When a neutral Ge atom on Si's site in clean Si(001)-2×1 (2.36 nm² cell) is calculated with rev-vdW-DF2//r2SCAN+rVV10 (remark: r2SCAN+rVV10 missed its lab check), the segregation energy from the ninth atomic layer to the sixth atomic layer (negative if favourable) is 0.00 eV.